Calculated properties

We ran r2SCAN on r2SCAN+rVV10 geometries on a surface O atom (bonded to H and Si, and to Zr of the adsorbate; donating an H bond to O; level with the adsorbate-free surface's top heavy atom; one of 2 alike) beside reacted Zr(NMe2)4 (turned into C8H26N4Zr (with H2 from the slab, on O)) on OH-terminated 4H-SiC(0001) (one OH per surface Si atom) (θ = 1.02 nm⁻²) (remark: an idealized termination; other products may be lower) and found that its Bader charge of O (ground state) is -1.48 e, its Bader charge of O (with the core hole, counting its charge) is -0.90 e and its range of the initial-state O 1s shifts over the like atoms (highest less lowest) is 0.20 eV.